Formula; Symmetry; Theory; Remark; B/G; Speed of longitudinal sound waves [km/s]; Speed of sound (transverse waves) [km/s]; Mean acoustic wave velocity [km/s]; Debye temperature [K]; κL,min [W m-1 K-1]; measured
Co₂ZnF₆; P3̄1m, no. 162; r2SCAN+U; -; 2.80; 5.81; 2.86; 3.21; 425; 1.3; -
AuNiF₆; R3̄, no. 148; r2SCAN+U; -; 1.53; 3.49; 2.06; 2.28; 293; 0.78; -
VMg₆CaO₈; P4/mmm, no. 123; r2SCAN+U; -; 1.33; 9.17; 5.62; 6.20; 855; 2.4; -
BiGa₄As₃; Amm2, no. 38; r2SCAN+rVV10; metallic, and in good metals electrons carry most of the heat; 1.63; 4.39; 2.55; 2.83; 290; 0.62; -
La₄AsPSe₂; P2/m, no. 10; r2SCAN+rVV10; metallic, and in good metals electrons carry most of the heat; 1.77; 4.68; 2.66; 2.95; 288; 0.60; -
Sc2PtGa; P21/m; r2SCAN; metallic, and in good metals electrons carry most of the heat; 2.25; 4.36; 2.30; 2.57; 288; 0.71; -
Zr₂FeSrN₄; Cmcm, no. 63; r2SCAN; metallic, and in good metals electrons carry most of the heat; 1.67; 7.13; 4.12; 4.57; 577; 1.5; -
NiMnSrAs₂; I4̄m2, no. 119; r2SCAN; metallic, and in good metals electrons carry most of the heat; 2.17; 4.05; 2.16; 2.41; 266; 0.64; -
CuAl4; I4/m; r2SCAN; metallic, and in good metals electrons carry most of the heat; 2.24; 6.58; 3.48; 3.89; 470; 1.2; -
InMoRh₂; P4/mmm, no. 123; r2SCAN; metallic, and in good metals electrons carry most of the heat; 2.06; 5.63; 3.06; 3.41; 408; 1.1; -
In₂NiMg; Cmcm, no. 63; r2SCAN; metallic, and in good metals electrons carry most of the heat; 2.68; 4.14; 2.07; 2.32; 258; 0.64; -
NdB6; Pm-3m; r2SCAN; metallic, and in good metals electrons carry most of the heat; 1.53; 8.30; 4.91; 5.43; 750; 2.2; Debye temperature = 752 K